HfS2 (P-3m1) with 2.08% of the S sites occupied by N (6.2×10²⁰ cm⁻³), layered bulk, periodic dopants (q = 0), undoped r2SCAN+rVV10 cell, w/o SOC by HSE06 on r2SCAN+rVV10 geometries (remark: this method missed its lab check) → optical effective mass of holes m*_opt 0.833 mₑ, bare plasma frequency ωp 1.01 eV